DFT results

HSE run on PdZnF6 [R-3], (11-20) facet, 10.0 Å slab finished: VBM depth below vacuum = 10.29 eV
HSE12s run on LiFeO3 [R-3], neutral H interstitial (H_i), supercell size: 40 atoms (remark: doubtful) finished: calculated widest gap in the density of states around E_F = 2.067 eV
HSE run on InGa3Al2As6 [P1], Si substitutional on As (SiAs) (site 6 of 6), 1 in every 12 substituted (remark: doubtful: it includes the strain energy of another functional's geometry) finished: energy of substitution = 2.35 eV
GGA-PBEsol run on GeSiCSn [Pmm2] finished: electronic density of states near the Fermi level (within about 0.2 eV) = 0.165 states/eV per atom
r2SCAN+rVV10 run on RbK2Mn2F7 [I4/mmm] (remark: not the ground state) finished: maximum atom-resolved spin moment = 4.394 μ_B
WC run on CaPdNiP2, (100) film, about 8 Å thick, with La for the outermost Ca finished: vacuum work function = 3.41 eV
OFR2 run on FeMoO4 [F-43m] finished: electronic density of states near the Fermi level (within about 0.4 eV) = 0.367 states/eV per atom, spin polarisation of the electronic states near the Fermi level = -100 %, maximum atom-resolved spin moment = 3.506 μ_B
r²SCAN run on MgRhPdZn [F-43m], (110) facet, 6.4 Å slab finished: surface energy = 1.59 J m⁻²
GGA-PBEsol run on Y6As2PS3 [P-1] finished: electronic density of states near the Fermi level (within about 0.4 eV) = 0.308 states/eV per atom
PBEsol+D3(BJ) run on TlGaO2 [Ima2], neutral Ga interstitial, 32-atom cell, from the pure elements (remark: doubtful: it includes the strain energy of another functional's geometry) finished: formation energy = 2.32 eV
GGA-PBEsol run on Ni3Cu4 [C2/m], (001) facet, 5.2 Å slab finished: calculated bandgap = 0.00 eV
AM05 run on MgLa2CoC [P4/mmm], Al substitutional on Co (AlCo), 1 in every 6 substituted (remark: doubtful: it includes the strain energy of another functional's geometry) finished: energy of substitution = 0.05 eV
HSE run on MgPd9Cu2 [P4/mmm], neutral antisite Mg on the Pd sublattice (MgPd) (site 1 of 4), supercell size: 48 atoms finished: electronic density of states near the Fermi level (within about 0.4 eV) = 0.592 states/eV per atom
BEEF-vdW run on Hf3S2Te4 [P3m1], I substitutional on Te (ITe) (site 1 of 4), 1 in every 16 substituted finished: electronic density of states near the Fermi level (within about 0.4 eV) = 0.290 states/eV per atom
GGA-PBEsol run on CdHg2Se3 [Cc] finished: Voigt–Reuss–Hill shear modulus = 14.53 GPa, isotropic Young's modulus in the Voigt–Reuss–Hill (VRH) scheme = 39.87 GPa, Voigt-Reuss-Hill Poisson ratio ν_VRH = 0.371
PET-OMat-S+D3(BJ) (machine-learned potential) run on AlSnO3 [P-31m], Zn substitutional on Al (ZnAl), 1 in every 6 substituted finished: energy of substitution = 5.91 eV
HSE run on CoPd, (0001)-oriented film, film thickness ~8 Å, {111}-oriented with respect to the parent cubic axes, Ru in place of the outermost Pd finished: calculated bandgap = 0.00 eV
GGA-PBEsol run on Fr2ZnF4 [I4/mmm], O substitutional on F (OF) (next to 1 Zn), 1 in every 20 substituted finished: total magnetic moment per cell = 1 μ_B, maximum atom-resolved spin moment = 0.751 μ_B
r²SCAN run on Fe4CoAl, (110) film, about 8 Å thick, with Sn for the outermost Al finished: vacuum work function = 4.60 eV
PET-OMAD-S (machine-learned potential) run on Pt9CuZn2 [P4/mmm] finished: incompressibility = 224 GPa
rev-vdW-DF2 run on Sb2SnSe5 [P1], neutral antisite Se on the Sb sublattice (SeSb) (site 1 of 2), 32-atom supercell, elemental reference states (remark: doubtful: it includes the strain energy of another functional's geometry) finished: formation energy = 1.11 eV
r²SCAN run on ordered GaP0.125As0.5Sb0.375 [Cm], neutral Ga monovacancy (VGa) (site 5 of 8), 32-atom supercell, elemental reference states (remark: doubtful) finished: formation energy = 2.65 eV
HSE run on La2In [Pnma], (001) surface, 14.6 Å film finished: calculated bandgap = 0.00 eV
r²SCAN run on Sc2Te3 [Fddd], (001) surface, 18.2 Å film finished: VBM depth below vacuum = 5.06 eV
optPBE-vdW run on TaSn3S8 [C2/m] finished: formation energy = -0.65 eV per atom
r²SCAN run on Mg6PtIn2 [P31m], Ga substitutional on In (GaIn), 1 in every 12 substituted finished: lattice parameter a = 8.004 Å, c-axis lattice parameter = 3.396 Å, mean dopant–neighbour distance over the 11 closest atoms = 3.054 Å, change in cell volume per atom = -0.810 %
GGA-PBEsol run on TiTaMoIr, (110)-oriented film, approximately 9 Å thick, with Ni on the outermost Ir sites finished: mean nearest-neighbour (NN) spacing = 2.587 Å, geometric thickness (center to center of the outermost atoms) = 6.529 Å, substituent–host NN distance in the slab = 2.492 Å
B3LYP run on Cd5HgS3Se3 [Cm] (remark: doubtful: it includes the strain energy of another functional's geometry) finished: energy relative to the composition-weighted average of Hg2SSe and Cd2SSe in their R3m forms = 3.952 meV per atom
r²SCAN run on SnGeSe2 [P21/c], neutral O interstitial, 32-atom cell, from the pure elements (remark: doubtful: it includes the strain energy of another functional's geometry) finished: formation energy = -1.14 eV
r²SCAN run on Cu2VSe2S2 [Cmm2] (remark: doubtful: it includes the strain energy of another functional's geometry) finished: energy relative to the composition-weighted average of Cu2VS4 and Cu2VSe4 in their P-42m forms = -3.173 meV per atom
r²SCAN run on TaWAu [P4/nmm] finished: formation energy = -0.04 eV per atom
GGA-PBEsol run on ordered BaZnSi0.5Sn0.5 [P-6m2] finished: electronic density of states near the Fermi level (within about 0.4 eV) = 0.416 states/eV per atom